## amorphous ternary oxide containing indium and gallium in a mole ratio of 1 to 5, O atom (neighbours Ga at 1.81 Å (which has 4 O), Ga at 1.92 Å (3 O), In at 2.12 Å (5 O); 2.17 Å from the defect) at an O vacancy (charge 0; the missing O was bonded to 4 Ga; nearest metals Ga at 1.3 Å, Ga at 1.6 Å, Ga at 2.3 Å, Ga at 2.3 Å and Ga at 3.4 Å)
HSE06 on r2SCAN geometries results
remark: such values missed their lab check; a learned potential made the glass
¹⁷O quadrupole coupling constant (C_Q): 5.58 MHz
η (EFG): 0.15

## amorphous In-Ga-Zn oxide (In:Ga:Zn = 2:1:1), In atom (bonded to 6 O; 3.68 Å from the defect) at an O vacancy (charge +2; the missing O was bonded to 2 In, 1 Ga and 1 Zn; nearest metals Zn at 2.2 Å, Ga at 2.4 Å, In at 2.4 Å, In at 2.6 Å and Zn at 3.5 Å)
HSE06 on r2SCAN geometries results
remark: such values missed their lab check, which had only other elements; a learned potential made the glass
QCC C_Q for In-115: 186 MHz

## H interstitial in 2:3:1 (In:Ga:Zn) amorphous In-Ga-Zn oxide, q = -1, H attached to an O that binds Ga at 2.18 Å, In at 2.21 Å and In at 2.45 Å, with the second-nearest O 2.47 Å from H
r2SCAN results
remark: a learned potential made the glass; this method's wavenumbers just missed their lab check
harmonic O-H stretching frequency: 3670 1/cm
O–H bond length: 0.971 Å
Bader charge of H: 0.57 e

## alpha-quartz silicon dioxide, Mg(Si) center, net magnetization 1 μB (q = +1), 0 μB (q = 0)
HSE06 results
remark: it has rearranged away from the named sites; the same atoms are lower as another defect
E(1+/0) - E_VBM: 1.18 eV
E_CBM - E(1+/0): 6.64 eV

## amorphous In₂O₃ (a-In₂O₃), O atom (bonded to 4 In; 3.56 Å from the defect) at interstitial H (charge -1; as H on metal; nearest metals In at 1.9 Å, In at 1.9 Å, In at 2.7 Å, In at 2.7 Å and In at 3.4 Å)
r2SCAN results
remark: not checked against measurements; a learned potential made the glass; usually not the lowest form at this charge; includes a lasting rearrangement of the glass; without the cell's charged background, about 0.2 eV higher per unit of positive charge; with the core hole its sign may differ
initial-state chemical shift of the O 1s binding energy from its mean in the defect-free film: -0.05 eV
initial-state chemical shift of the O 1s XPS binding energy from the same atom's defect-free value: 0.03 eV

## Rh₂Si [Pnma]
HSE06 results
remark: not checked against measurements; this method has a lower state, which isn't used
Sharvin conductance per unit area through the (111) plane: 0.456 ×10¹⁵ S/m²
mean ballistic G/A, averaged over all planes: 0.467 ×10¹⁵ S/m²

## gas-phase dissociation WO(NMe2)2⁺ → WO(NMe2) + NMe2⁺
ωB97M-V//ωB97X-D3(BJ) results
remark: not checked against measurements; a ground state's spin is unsure; the ion is taken intact, though it has a lower isomer
ΔE of dissociation at 0 K: 6.57 eV

## rutile TiO2, (101) film strained 25% of the way to the lattice of SnO2, space group P1, the ideal rutile cell's axes, single domain at 0 K and fixed strain
r2SCAN+rVV10 with PBEsol's Born charges and ε∞ results
remark: this method missed its lab check; its symmetry isn't settled; undoped rutile TiO2 comes out much too soft
smallest eigenvalue of the static dielectric tensor: 217
middle eigenvalue of the static dielectric tensor: 249
largest principal static dielectric constant: 560

## InGaZnO₄ in a low-density amorphous state at 5.24 g/cm³, O atom (bonded to 1 In and 3 Zn at 1.89 to 2.40 Å), defect-free, melt-quenched sample 3
LAK on r2SCAN geometries results
remark: such values missed their lab check; a learned potential made the glass
¹⁷O quadrupole coupling constant (C_Q): 2.64 MHz

## bare (0001) face of cobalt, reaction MoOCl4 → MoOCl3* + Cl*, 0.84 nm² periodic slab model
RPBE//r2SCAN+rVV10 results
remark: r2SCAN+rVV10 missed its lab check on barriers; a lower path may exist; its electronic state is in doubt
energy of the transition state with respect to the separated reactants: -1.18 eV

## clean TiN (100) facet, reaction Ru(tmm)(CO)3 → Ru(tmm)(CO)2* + CO* (Ru(tmm)(CO)3 = tricarbonyl(trimethylenemethane)ruthenium) at a full inhibitor layer of butanal (bound by butanal → C4H7O* + ½ H2; 5.6 per nm²), lateral cell area 1.78 nm², under 10 Pa of gas
transition-state theory on r2SCAN+rVV10 results
remark: not checked against measurements; a higher saddle may lie on the way; from a constrained structure, not a true saddle; its electronic state is in doubt; the inhibitors move aside, over an unknown barrier; the product can fall back, so it assumes a further step that takes 1 s; with estimated vibrations
log10 of the net rate per site in s⁻¹ at 150 °C, ignoring competing reactions: -27.2
log10 of the net rate per site in s⁻¹ at 250 °C, ignoring competing reactions: -23.8
log10 of the net rate per site in s⁻¹ at 350 °C, ignoring competing reactions: -22.1

## alpha-aluminum oxide, In(Al) center, charge -1, spin 1/2, about C3 symmetry, nucleus: O with 3 Al at 1.80 to 1.90 Å and 1 In at 2.10 Å, 2.1 Å from the atom with the most spin, mean of 3 alike
HSE06 results
remark: this charge is never the stable one
a_iso(¹⁷O): -149 MHz
anisotropic ¹⁷O hyperfine coupling constant b (A∥ = a + 2b): -16.0 MHz
net unpaired spin inside the atomic Voronoi polyhedron: 0.109 electrons
s-orbital spin population in the atom's PAW sphere: 0.016 electrons
atomic p spin population ρp (PAW sphere): 0.073 electrons